Calculated properties

According to TASK, monoclinic PtS2O8 in C2/m, No. 12 has a calculated band-gap energy of 2.35 eV.